Within HISS, Ag₃SeF₂ (space group Immm) (remark: doubtful: it relaxed to a cell whose proportions differ from the given one's by over 8%) is found to have a volume of 17.0 Å³/atom.
Within AM05, YWN3 (space group Pm) is found to have a calculated smallest direct gap of 0.628 eV.